We ran HSE06 on hexagonal Ba$_{2}$CuZn$_{2}$Sb$_{3}$ (space group P6$_{3}$/mmc, No. 194) and found that its volume is 29.4 Å³ per atom.

When monoclinic LiPtAu$_{2}$O$_{4}$ (space group P2/m, No. 10) is calculated with r2SCAN (remark: the magnetic order is undecided), the net magnetic moment is 0.09 μB per atom.

We ran PBE on orthorhombic LaAsTe (space group Pnma, No. 62) and found that its calculated band gap is 0.13 eV.

When LiMnWCl6 (space group P312) is calculated with r²SCAN+U, the largest atomic moment is 4.52 μB, the magnetisation is 0.12 T and the lead of parallel spins over the best other order is -27 meV per magnetic atom.

When orthorhombic KNa$_{2}$BO$_{3}$ (space group Pmmn, No. 59) is calculated with PBE, the net magnetic moment is 0.00 μB per atom.

When orthorhombic Mg$_{2}$MnN$_{3}$ (space group Cmc2$_{1}$, No. 36) is calculated with PBE, the largest atomic moment is 1.47 μB, the magnetisation is 0.00 T and the lead of parallel spins over the best other order is -6 meV per magnetic atom.

When hexagonal LiBeSb (space group P6$_{3}$mc, No. 186) is calculated with an optimally tuned hybrid (PBE-based), the tuned share of exact exchange at short range is 24.6 % and the spread of the Wannier function that it's tuned on is 4.03 Å².

We ran r²SCAN+rVV10 on Pu(OH)3 (space group P63) and found that its density is 7.47 g/cm³, its energy above competing phases is 61 meV/atom and its cohesive energy is 4.70 eV/atom.

When hexagonal NaSnSb (space group P6$_{3}$mc, No. 186) is calculated with HSE06, the volume is 32.0 Å³ per atom.

When orthorhombic Ti$_{2}$O$_{3}$(SO$_{4}$) (space group Pna2$_{1}$, No. 33) is calculated with r2SCAN, the electronic permittivity by r2SCAN is 3.22.

We ran PBE on hexagonal LiCrS$_{2}$ (space group P6$_{3}$mc, No. 186) and found that its density is 3.27 g/cm³, its energy above competing phases is 9 meV/atom and its cohesive energy is 3.98 eV/atom. Experiment gives LiCrS2 (ordered NiAs type, P-3m1) a density of 3.26 g/cm³ (X-ray density, X-ray diffraction).

We ran PBE on orthorhombic Cs$_{2}$BeSiS$_{4}$ (space group F222, No. 22) and found that its density is 2.97 g/cm³, its energy above competing phases is -20 meV/atom and its cohesive energy is 3.91 eV/atom.